Simulation summary

| Formula | System | Theory | Remark | Relative enthalpy at 298 K (vs. separated reactants) [kJ mol⁻¹] |
|---|---|---|---|---|
| intermediate complex in the ligand exchange WH(O)2Cl + AlH3 → WH2(O)2 + AlH2Cl in the gas phase | S = 0, its only reacting bonds being the original W–Cl and the newly formed W–H | r2SCAN-D4//ωB97X-D3(BJ) | not checked against measurements | -160.1 |
| pre-reaction complex for the gas-phase abstraction reaction Zn(C2H5)2 + O → Zn(CH3CH)(C2H5) + OH | triplet state | r2SCAN-D4//ωB97X-D3(BJ) | not checked against measurements | -155.0 |
| gas-phase IrCl3···Al(C2H5)3 adduct formed prior to ligand exchange to Ir(C2H5)Cl2 and Al(C2H5)2Cl | triplet state | PW6B95-D3(BJ)//ωB97X-D3(BJ) | not checked against measurements; strong spin-orbit coupling is left out | -111.6 |
| the reactant complex of the gas-phase protolysis ScClF2 + HF → ScF3 + HCl | singlet | PBE0-D3(BJ)//ωB97X-D3(BJ) | not checked against measurements | -77.5 |
| gas-phase intermediate on the protolysis route from SiHCl(NH2)2 + NH3 to SiH(NH2)3 + HCl | 2S + 1 = 1, sole reacting bonds: old H-N, new Si-N | PBE0-D3(BJ)//ωB97X-D3(BJ) | not checked against measurements | 9.3 |
| the product complex of the gas-phase abstraction Ru(cod)(CO)3 + NH2 → Ru(cyclo[CH2CH2CHCHCH2CHCHCH])(CO)3 + NH3 | doublet; cod: 1,5-cyclooctadiene | ωB97M-V//ωB97X-D3(BJ) | not checked against measurements | -107.8 |
| the product complex of the gas-phase ligand exchange InF3 + SiCl4 → InClF2 + SiCl3F | singlet | PBE0-D3(BJ)//ωB97X-D3(BJ) | not checked against measurements | -142.1 |
| gas-phase adduct of Rh(CH2CHCH2)(CO) with N2H4 preceding oxidative addition to form Rh(CH2CHCH2)(NH2)2(CO) | spin-zero state | PBE0-D3(BJ)//ωB97X-D3(BJ) | not checked against measurements | -121.3 |
| product complex of the gas-phase protolysis Nb((CH3)3CN)(N(CH3)2)3 + N2H4 → Nb((CH3)3CN)(N(CH3)2)2(NH2NH) + HN(CH3)2 | spin-zero state | PBE0-D3(BJ)//ωB97X-D3(BJ) | not checked against measurements | -56.2 |
| reactant complex of the gas-phase abstraction MoCp2Cl2 + SiH3 → MoCp2Cl + SiH3Cl | doublet state | ωB97M-V//ωB97X-D3(BJ) | not checked against measurements | -13.6 |
| gas-phase MoBr4···SiCl4 adduct formed prior to ligand exchange to MoBr3Cl and SiBrCl3 | triplet state | PW6B95-D3(BJ)//ωB97X-D3(BJ) | not checked against measurements | -15.5 |
| post-reaction complex of the ligand exchange NbHF4 + SiH4 → NbH2F3 + SiH3F in the gas phase | spin-zero state | ωB97M-V//ωB97X-D3(BJ) | not checked against measurements | 13.2 |
| reactant complex of the gas-phase insertion TaH3Cp2 + GeH2 → TaH2(GeH3)Cp2 | spin-zero state | ωB97M-V//ωB97X-D3(BJ) | not checked against measurements | -89.9 |
| gas-phase InCl3 + GeH3 abstraction product complex before separation into InCl2 and GeH3Cl | doublet state | PBE0-D3(BJ)//ωB97X-D3(BJ) | not checked against measurements | -89.8 |
| the reactant complex of the gas-phase oxidative addition Rh(EtCp) + H2O → RhH(EtCp)(OH) | triplet | ωB97M-V//ωB97X-D3(BJ) | not checked against measurements | -54.8 |
| reactant complex of the gas-phase abstraction Ru(acac)3 + OH → Ru(CH3C(O)CHC(CH2)O)(acac)2 + H2O | triplet; acac: acetylacetonate | PW6B95-D3(BJ)//ωB97X-D3(BJ) | not checked against measurements | -44.8 |
| the reactant complex of the gas-phase ligand exchange PtH(CH3)2Cp + BH3 → PtH2(CH3)Cp + BH2CH3 | singlet | ωB97M-V//ωB97X-D3(BJ) | not checked against measurements | -37.5 |
| gas-phase Sc(C2H5)Cl2···Zn(C2H5)2 adduct formed prior to ligand exchange to Sc(C2H5)2Cl and Zn(C2H5)Cl | spin-zero state | PW6B95-D3(BJ)//ωB97X-D3(BJ) | not checked against measurements | -126.4 |
| pre-reactive complex for the protonolysis reaction Al(CH3)F2 + HF → AlF3 + CH4 in the gas phase | spin-zero state | r2SCAN-D4//ωB97X-D3(BJ) | not checked against measurements | -59.5 |
| the reactant complex of the gas-phase protolysis TaH3Cp2 + HCl → TaH3CpCl + CpH | singlet | PW6B95-D3(BJ)//ωB97X-D3(BJ) | not checked against measurements | -30.3 |
| the reactant complex of the gas-phase ligand exchange GaH(C2H5)2 + AlH3 → GaH2(C2H5) + AlH2(C2H5) | singlet | ωB97M-V//ωB97X-D3(BJ) | not checked against measurements | -124.1 |
| the reactant complex of the gas-phase abstraction Ni(acac)2 + NH2 → Ni(CH3C(O)CHC(CH2)O)(acac) + NH3 | quartet; acac: acetylacetonate | r2SCAN-D4//ωB97X-D3(BJ) | not checked against measurements; a ground state's spin is unsure | -98.7 |
| product complex for the gas-phase protonolysis reaction ReF6 + N2H4 → Re(NH2NH)F5 + HF | doublet state | r2SCAN-D4//ωB97X-D3(BJ) | not checked against measurements; spin-contaminated; strong spin-orbit coupling is left out | -117.3 |
| intermediate complex in the ligand exchange ScBr3 + BCl3 → ScBr2Cl + BBrCl2 in the gas phase | on the singlet surface, new bonds made with the old ones still present | r2SCAN-D4//ωB97X-D3(BJ) | not checked against measurements | -47.8 |